Simulation summary

Crystal	Space group	System	Method	Remark	Result	experimental value
LiAs (lithium monoarsenide)	P4/mmm, tetragonal	-	PBEsol	-	mass per unit volume 4.317 g/cm3; avg. NN distance rNN 2.805 Å; unit-cell parameter a 2.805 Å; c 4.001 Å; mean As-site bond distance (CN = 12) 2.813 Å	LiAs (monoclinic, P21/c): density 3.77 g/cm³ (X-ray)
Sr-Hf-Fe-Ga compound SrHfFe2Ga10	Pmmm, orthorhombic	-	LDA	-	enthalpy of formation -0.34 eV/atom	-
B2 cobalt aluminide	Pm-3m, cubic	-	PBE	-	bulk modulus 180 GPa	bulk modulus 162 GPa (CsCl type)
RhPt2Al	P3m1	at 10 GPa	PBEsol	-	unit-cell parameter a 2.746 Å; c 8.468 Å; mass per unit volume 15.62 g/cm3; avg. NN distance rNN 2.546 Å; mean Rh-site bond distance (CN = 12) 2.679 Å	-
KBiSn2O6	Amm2	-2% uniaxial strain along [010]	LDA	-	hole effective mass mh* harmonically averaged over directions 1.624 m0	-
CsKSnCl6 (cesium potassium tin chloride)	P4_2/mmc, tetragonal	-	MACE-MPA-0 (machine-learned potential)	-	enthalpy of formation -1.62 eV/atom	-
Sn2Pb3Si3 (tin lead silicide)	Pm, monoclinic	3 GPa	LDA	-	DOS within ~0.2 eV of EF 0.321 states/eV per atom	-
InScGaAlS6	R3, rhombohedral	-	SCAN	doubtful	hole effective mass mh* harmonically averaged over directions 0.982 m0	-
Ti-W compound TiW	Pm-3m, cubic	(001) plane strained biaxially by +0.5%	EAM (force field)	without LO-TO splitting	maximum zone-center phonon frequency (no LO-TO splitting) 251 cm^-1	-
Ga2AlAs3 (gallium aluminum arsenide)	P3m1, trigonal	-	PBEsol	-	hole effective mass mh* harmonically averaged over directions 0.112 m0	-
ZrSiO4 (zirconium silicate)	Cmmm, orthorhombic	in the unit cell of ZrGeO4	PBEsol	-	hole effective mass mh* harmonically averaged over directions 1.754 m0	-
Fe-Co-Ni compound Fe5Co4Ni	P4/mmm, tetragonal	(001) plane strained biaxially by -1%	PBEsol	-	relative change in the (001) interplanar spacing 1.611 %	-
NaLiV2O4 (sodium lithium vanadium oxide)	P-3m1, trigonal	-	PBE	-	elastic tensor component C13 44.21 GPa; elastic tensor component C33 311.8 GPa; elastic tensor component C44 80.89 GPa; Poisson's ratio (Voigt–Reuss–Hill average) 0.216; longitudinal sound velocity vl (polycrystalline) 8.311 km s⁻¹; vt (polycrystal) 5.004 km s⁻¹	-
BaPd2P2 (barium palladium phosphide)	P4/mmm, tetragonal	0.5 GPa	CHGNet 0.3.0 (machine-learned potential)	without LO-TO splitting	maximum zone-center phonon frequency (no LO-TO splitting) 284 cm^-1	-
Al2SeS	P-3m1	-	PBE+D3(BJ)	-	V/N 22.9 Å3/atom	-
AlB2-type magnesium diboride	P6/mmm, hexagonal	-	PBEsol	-	DOS within ~0.2 eV of EF 0.232 states/eV per atom; average Fermi velocity 8.448 10⁵ m/s	-